We ran LDA on a 2D form of Pb3SnO4 (Pmm2) (2-layer-thick film) (remark: doubtful) and found that its electron affinity χ is 3.6 eV. We ran r²SCAN on a 2D form of ScBiSb2Se6 (remark: doubtful) and found that its electron affinity χ is 5.0 eV. When the ScCu3In2O6 (010) surface (C2/m) (thickness t = 4.9 Å) is calculated with r²SCAN+D3(BJ)-ATM, the electron affinity χ is 3.6 eV. When the monoclinic caustic soda (110) surface (thickness t = 9.4 Å) is calculated with GGA-PBEsol, the electron affinity χ is 1.4 eV. When the (11-20) surface of SnSi2Ge3 (P3m1) (8.1 Å film, hydrogen-capped) is calculated with r²SCAN, the electron affinity χ is 3.3 eV. We ran HSE06@PBE on the RbLuOS (11-20) surface (R3m) (thickness t = 7.4 Å) and found that its electron affinity χ is 1.6 eV. We ran GGA-PBE on the Ga3Al2Sb5 (11-20) surface (R3m) (thickness t = 8.8 Å) and found that its electron affinity χ is 4.0 eV. When the (11-20) surface of GaAlAsSb (R3m) (10.6 Å film) is calculated with r²SCAN, the electron affinity χ is 4.3 eV. We ran PBE0@PBE on the Ba2SnPbO6 (100) surface (I4/m) (thickness t = 5.9 Å) and found that its electron affinity χ is 3.6 eV. We ran optB88-vdW on the (11-20) face of LiGaSe2 (lithium gallium diselenide) (R3m) (thickness t = 10.1 Å) and found that its electron affinity χ is 4.7 eV. When the (010) face of Zn2SiO4 (zinc orthosilicate) (Pbam) (thickness t = 14.0 Å) is calculated with LDA, the electron affinity χ is 3.5 eV. We ran GGA-PBEsol on the germanium disulphide-II (110) surface (thickness t = 7.9 Å) and found that its electron affinity χ is 4.7 eV.